DFT results

Compound & Space group & Case & Theory & Remark & Result \\
\hline
CuAlO$_{2}$ & Pna2$_{1}$, orthorhombic & under biaxial strain of +3% in the (010) plane & rigid-ion Morse (force field) & doubtful: it relaxed to a cell whose proportions differ from the given one's by over 8% & energy relative to the unstrained cell 10.94 meV/atom; mean in-plane stress, positive in tension 6.722 GPa \\
Ta3Nb2C5 & C2/m & -1.2% biaxial strain in the (001) plane & PET-OMat-S (machine-learned potential) & - & energy relative to the unstrained cell 6.420 meV/atom; mean in-plane stress, positive in tension -7.608 GPa \\
CuGaCr$_{2}$Se$_{6}$ & R3, rhombohedral & [0001] axis strained uniaxially by +1% & MACE-MPA-0 (machine-learned potential) & - & energy relative to the unstrained cell 1.152 meV/atom; uniaxial stress, positive in tension -0.560 GPa \\
CaF2-type CoSi$_{2}$ & - & [111] axis strained uniaxially by -1.2% & GFN1-xTB (tight binding) & - & energy relative to the unstrained cell 0.881 meV/atom; uniaxial stress, positive in tension -1.879 GPa \\
vacancy-ordered double perovskite Rb2SnBr6 & Fm-3m & -2.25% biaxial strain in the (001) plane & PBEsol & - & energy relative to the unstrained cell 2.367 meV/atom; mean in-plane stress, positive in tension -0.517 GPa \\
PdNi$_{3}$Ge$_{2}$Si$_{2}$ & Pm, monoclinic & (001) biaxial strain, ε$_{∥}$ = -1.5%, ε$_{⊥}$ = 0 & PET-OMat-S (machine-learned potential) & - & energy relative to the unstrained cell 6.470 meV/atom; mean in-plane stress, positive in tension -5.261 GPa \\
Li2Ni3NbO8 & P63mc & -3% biaxial strain in the (0001) plane & SevenNet-l3i5 (machine-learned potential) & - & energy relative to the unstrained cell 10.92 meV/atom; mean in-plane stress, positive in tension -5.788 GPa \\
SiO2 & P6222 & +0.5% uniaxial strain along [1-100] & non-SCC DFTB (tight binding) & - & energy relative to the unstrained cell 0.125 meV/atom; uniaxial stress, positive in tension 0.623 GPa \\
trigonal Te & - & under biaxial strain of -1.5% in the (10$\bar{1}$0) plane & PBE & - & energy relative to the unstrained cell 2.271 meV/atom; mean in-plane stress, positive in tension -0.690 GPa \\
Sr$_{2}$HfZrO$_{6}$ & P4/mbm, tetragonal & under biaxial strain of -2.4% in the (001) plane & PBE & - & energy relative to the unstrained cell 15.50 meV/atom; mean in-plane stress, positive in tension -7.354 GPa \\
W$_{4}$GaAlC$_{2}$ & P$\bar{6}$m2, hexagonal & [0001] axis strained uniaxially by +1% & CHGNet 0.3.0 (machine-learned potential) & - & energy relative to the unstrained cell 0.240 meV/atom; uniaxial stress, positive in tension 0.599 GPa \\
ZnSnO$_{3}$ & R32, rhombohedral & (0001) biaxial strain, ε$_{∥}$ = +2%, ε$_{⊥}$ = 0 & PBEsol & - & energy relative to the unstrained cell 10.93 meV/atom; mean in-plane stress, positive in tension 7.739 GPa \\
4H-SiC & P6$_{3}$mc, hexagonal & under biaxial strain of +1% in the (0001) plane & Tersoff (force field) & - & energy relative to the unstrained cell 3.753 meV/atom; mean in-plane stress, positive in tension 5.704 GPa \\
Zn$_{2}$As$_{2}$O$_{7}$ & C2/m, monoclinic & under biaxial strain of -1% in the (010) plane & PET-OMat-S (machine-learned potential) & - & energy relative to the unstrained cell 1.076 meV/atom; mean in-plane stress, positive in tension -1.411 GPa \\
roquesite (CuInS$_{2}$) & - & ε = +1.5% along [110], all other strain components zero & PBEsol & - & energy relative to the unstrained cell 1.358 meV/atom; uniaxial stress, positive in tension 1.710 GPa \\
Mo$_{2}$SeS$_{3}$ & - & nanosheet, in-plane ε$_{xx}$ = ε$_{yy}$ = -1.6% & CHGNet 0.3.0 (machine-learned potential) & - & energy relative to the unstrained cell 8.490 meV/atom; mean in-plane stress, positive in tension -2.744 N/m \\
Cu2CdSnO4 & P312 & +3% biaxial strain in the (10-10) plane & PBEsol & doubtful & energy relative to the unstrained cell 17.74 meV/atom \\
Mg$_{3}$ZnO$_{4}$ & R$\bar{3}$m, rhombohedral & (0001) biaxial strain, ε$_{∥}$ = -3%, ε$_{⊥}$ = 0 & SevenNet-0+D3(BJ) (machine-learned potential) & - & energy relative to the unstrained cell 22.65 meV/atom; mean in-plane stress, positive in tension -14.09 GPa \\
Co$_{10}$NiCu & P3m1, trigonal & under biaxial strain of +0.8% in the (0001) plane & MACE-MPA-0 (machine-learned potential) & - & energy relative to the unstrained cell 1.745 meV/atom; mean in-plane stress, positive in tension 3.106 GPa \\
Sc$_{7}$AlN$_{8}$ & C2/m, monoclinic & ε = +1.5% along [010], all other strain components zero & PBEsol & - & energy relative to the unstrained cell 3.288 meV/atom; uniaxial stress, positive in tension 6.388 GPa \\
K2Te3 & Pnma & +2.25% biaxial strain in the (001) plane, other dimensions held & PBEsol & - & energy relative to the unstrained cell 3.408 meV/atom; mean in-plane stress, positive in tension 0.844 GPa \\
galena (PbS) & Fm-3m & -0.5% biaxial strain in the (001) plane & PET-OMat-S (machine-learned potential) & - & energy relative to the unstrained cell 0.571 meV/atom; mean in-plane stress, positive in tension -0.684 GPa \\
AuLi2AsTe4 & P-42m & -1.6% biaxial strain in the (110) plane & SevenNet-0 (machine-learned potential) & - & energy relative to the unstrained cell 0.803 meV/atom; mean in-plane stress, positive in tension -0.269 GPa \\
GeSb$_{2}$Te$_{4}$ & R3m, rhombohedral & +3.6% [1$\bar{1}$00]/[11$\bar{2}$0] shear strain & LDA & - & energy relative to the unstrained cell 3.997 meV/atom; shear stress 1.172 GPa \\
PtNi$_{3}$Si$_{4}$ & Pm, monoclinic & under biaxial strain of -1% in the (001) plane & PET-OMat-S (machine-learned potential) & - & energy relative to the unstrained cell 2.137 meV/atom; mean in-plane stress, positive in tension -2.658 GPa \\
thortveitite-type In2Ge2O7 & C2/m & -0.5% uniaxial strain along [001] & PBEsol & - & energy relative to the unstrained cell 0.167 meV/atom; uniaxial stress, positive in tension -0.656 GPa \\
LiF$_{2}$H & R$\bar{3}$m, rhombohedral & under biaxial strain of +1% in the (0001) plane & SCAN & - & energy relative to the unstrained cell 0.048 meV/atom; mean in-plane stress, positive in tension 0.922 GPa \\
MoCo & R$\bar{3}$m, rhombohedral & under biaxial strain of -1.5% in the (0001) plane & PET-OMat-S (machine-learned potential) & - & energy relative to the unstrained cell 8.606 meV/atom; mean in-plane stress, positive in tension -7.328 GPa \\
CdZnNbVO7 & P1 & -3% biaxial strain in the (001) plane & CHGNet 0.3.0 (machine-learned potential) & - & energy relative to the unstrained cell 8.983 meV/atom; mean in-plane stress, positive in tension -3.159 GPa \\
CdBr$_{2}$ & - & nanosheet, in-plane ε$_{xx}$ = ε$_{yy}$ = -0.75% & r²SCAN & - & energy relative to the unstrained cell 0.688 meV/atom; mean in-plane stress, positive in tension -0.316 N/m \\
NbWMo$_{2}$S$_{8}$ & Imm2, orthorhombic & under biaxial strain of +3% in the (010) plane & PBE+D3(BJ) & - & energy relative to the unstrained cell 24.95 meV/atom; mean in-plane stress, positive in tension 7.411 GPa \\
L12 Pd$_{3}$Sn & Pm$\bar{3}$m, cubic & [111] axis strained uniaxially by +1% & MACE-MPA-0+D3(BJ) (machine-learned potential) & - & energy relative to the unstrained cell 1.025 meV/atom; uniaxial stress, positive in tension 2.037 GPa \\